compound, space group, method, result
tetragonal MnN₂V, "P4/mmm, no. 123", r2SCAN meta-GGA, crystal density 6.10 g/cm3; E_coh per atom 5.28 eV per atom; density of states at the Fermi energy 0.457 per eV per atom
rhombohedral Cr₃Cs₂O₁₂Zr, "R32, no. 155", r2SCAN meta-GGA, crystal density 3.70 g/cm3; E_coh per atom 5.11 eV per atom